DFT results

MnVCS (P3m1) was studied in DFT (PBE), where its magnetic moment equals 0.45 μB/atom.
Within DFT (PBEsol), EuPb$_{3}$ (P4/mmm) (+3.6% shear strain between [110] and [001]) is found to have a magnetic moment of 0.00 μB/atom.
SmY2O4Cl (P4/mmm) was studied in DFT (PBE), where its magnetic moment equals 0.62 μB/atom.
LiBVO$_{4}$ (Pnma) was studied in r2SCAN meta-GGA, where its magnetic moment equals 0.14 μB/atom.
Within DFT (PBE), LaScRu$_{2}$O$_{6}$ (R3) is found to have a magnetic moment of 0.20 μB/atom.
Within DFT (PBE), MoCr$_{22}$C$_{6}$ (Fm$\bar{3}$m) is found to have a magnetic moment of 0.00 μB/atom.
Ni3Ga (Pm-3m) (on the lattice of Ni3Si) was studied in rSCAN, where its magnetic moment equals 0.23 μB/atom. Experiment gives Ni3Ga (Pm-3m) a saturation moment per atom of 0.029 μB (doped with 0.1 at.% Fe; printed per Fe atom, magnetization).
NiPd (P$\bar{3}$m1) was studied in DFT (PBE), where its magnetic moment equals 0.49 μB/atom.